manganese substituted for silicon at the (112)[11̄0] symmetrical tilt grain boundary in C11b-structured MoSi₂, most stable solute configuration, Γ = 1/0.82 atoms/nm² by r2SCAN meta-GGA → shortest Mn-Si distance from the solute 2.40 Å, shortest Mn-Mo distance from the solute 2.58 Å, Bader charge of the Mn solute 0.57 e, Hirshfeld magnetic moment of the Mn solute 3.50 μB, Voronoi volume of the Mn solute 15.6 Å³